First-principles data

Measurements on SrGa2O4 (phase not stated) find an optical gap of 4.7 eV (optical absorption). SrGa2O4 (space group P21) was studied in HSE, where its theoretical energy gap equals 4.81 eV.

Within r2SCAN+rVV10, UFrSe3 (space group #221) is found to have a magnetic moment of 0.00 μB per atom.

AgSbSO2F6 (space group #14) was studied in r²SCAN, where its cell volume per atom equals 15.3 Å³ per atom.

Within r2SCAN+rVV10, NH4Sb(PO4)F·H2O (space group #2) is found to have a ⟨q_Bader⟩(N) of -1.20 e, a ⟨q_Bader⟩(H) of 0.55 e, a ⟨q_Bader⟩(Sb) of 2.10 e, a ⟨q_Bader⟩(P) of 3.87 e, a ⟨q_Bader⟩(O) of -1.47 e and a ⟨q_Bader⟩(F) of -0.75 e.

Within r2SCAN+rVV10 shifted to the HSE06 gap, UIBr6 (space group #12) is found to have a n(589 nm) at 7° from the a axis of 1.98, a refractive index along the b axis at 589 nm of 2.05 and an index of refraction at 589 nm almost perpendicular to the ab-plane of 2.66.

Within r2SCAN+rVV10, C34H28S2 (space group P-1) is found to have a theoretical direct gap Eg^dir of 0.93 eV.

Within r²SCAN, Hf3Zr3AlSb2 (space group P-62m) is found to have a shear modulus μ of 62.8 GPa, an elastic modulus (E) of 160 GPa, a Poisson ratio of 0.27, a crystal density of 9.14 g/cc, a K of 116 GPa and a universal elastic anisotropy index of 0.24.

Fe2Ni6Au (space group C2/m) was studied in r²SCAN, where its ρλ along the worst axis equals 11.0 ×10⁻¹⁶ Ω m² and its transport spin polarization Pt equals 79 %.

CuCa2As2 (space group #12) was studied in r²SCAN, where its formation energy per atom equals -1.00 eV atom⁻¹.

Sr3Ga2ZrO8 (space group P-3m1) was studied in r2SCAN shifted to the HSE06 gap, where its n∞ equals 1.86, its high-frequency relative permittivity equals 3.46, its real refractive index (589 nm) equals 1.89, its zero-frequency electronic birefringence Δn(0) equals 0.069, its birefringence Δn at 589 nm equals 0.072 and its Abbe coefficient equals 40.

IrFe3Zr2 (space group #166) was studied in r²SCAN, where its partial DOS of Zr 4d states at EF per eV and Zr atom equals 0.71, its partial DOS of Fe 3d states at EF per eV and Fe atom equals 0.57 and its partial DOS of Ir 5d states at EF per eV and Ir atom equals 0.29.

Within r²SCAN, Mn6LaGe6 (space group #71) is found to have a formation energy per atom of -0.24 eV atom⁻¹.

Within r²SCAN, AlGaY2 (space group #225) is found to have a partial DOS of Y 4d states at EF per eV and Y atom of 0.46, a partial DOS of Ga 4s states at EF per eV and Ga atom of 0.058, a partial DOS of Ga 4p states at EF per eV and Ga atom of 0.14 and a partial DOS of Al 3p states at EF per eV and Al atom of 0.20.

Within r2SCAN+rVV10, Pb2TlBrCl4 (space group #12) is found to have an energy above the convex hull of 45 meV atom⁻¹, an E_coh of 3.21 eV atom⁻¹, a crystal density of 6.10 g/cc and a spin-orbit-corrected formation energy per atom of -1.197 eV atom⁻¹.

Within r2SCAN+rVV10, MnRbSbSe3 (space group #36) is found to have a magnetic moment of 0.00 μB per atom.

Within r²SCAN, Ni2CoMo (space group #63) is found to have a ⟨q_Bader⟩(Mo) of 0.73 e, a ⟨q_Bader⟩(Co) of -0.13 e and a ⟨q_Bader⟩(Ni) of -0.30 e.